{"formula": "beta-MoSi₂(0001) surface", "case": "6.6 Å film", "xc": "DFT (LDA)", "vacuum work function [eV]": 4.64, "experimental value": "MoSi2 (I4/mmm): work function = 4.5 eV"}
{"formula": "HfSeTe", "sg": "P3m1, No. 156", "case": "nanosheet, 1 layer", "xc": "PBE+D3(BJ)", "vacuum work function [eV]": 4.76}
{"formula": "ordered BiSbSe₀.₅Te₂.₅", "case": "neutral tellurium on the bismuth site (Te_Bi) in a sheet, 20-atom cell", "xc": "hybrid DFT (HSE06)", "remark": "doubtful", "vacuum work function [eV]": 4.71}
{"formula": "BaAgO₂ (barium silver oxide)", "sg": "Cmcm, No. 63", "case": "(001) face, 6.6 Å film", "xc": "rev-vdW-DF2", "vacuum work function [eV]": 3.72}
{"formula": "ordered Ta₀.₅Nb₀.₅C(101̄0) surface", "sg": "P3̄m1, No. 164", "case": "16.2 Å film", "xc": "DFT (LDA)", "vacuum work function [eV]": 4.89}
{"formula": "AuCu3-type YSn₃(111) surface", "case": "5.4 Å film", "xc": "DFT (PBE)", "vacuum work function [eV]": 3.92}
{"formula": "NbP (niobium phosphide)", "sg": "I4₁md, No. 109", "case": "(110) face, 7.0 Å film", "xc": "rSCAN", "vacuum work function [eV]": 3.99}
{"formula": "NiH (nickel hydride)", "case": "(001) slab, about 11 Å thick, with Co for the outermost Ni", "xc": "WC", "vacuum work function [eV]": 4.93}
{"formula": "Ta₂C (tantalum carbide)", "sg": "Fd3̄m, No. 227", "case": "(001) face, 8.8 Å film", "xc": "DFT (PBE)", "vacuum work function [eV]": 4.01}
{"formula": "HfTiGe2", "sg": "Amm2", "case": "(010) surface, 3.8 Å film", "xc": "MS2", "remark": "doubtful", "vacuum work function [eV]": 4.17}
{"formula": "AlB₂ (aluminum boride)", "case": "(112̄0) slab, about 8 Å thick, with W for the outermost Al", "xc": "WC", "vacuum work function [eV]": 5.33}
{"formula": "WP₂ (tungsten phosphide)", "sg": "C2/m, No. 12", "case": "(100) face, 3.7 Å film", "xc": "vdW-DF2", "vacuum work function [eV]": 4.67}